Computed values

1. NaCuC2 (P4/mmm), at 300 K: r²SCAN frequency below which heat is carried in 100 nm grains (90%) 308 cm-1
2. A-site-ordered perovskite Cu3Fe4O12Sm, at 600 K: r2SCAN+U frequency below which heat is carried in 100 nm grains (50%) 78 cm-1, frequency below which heat is carried in 100 nm grains (90%) 302 cm-1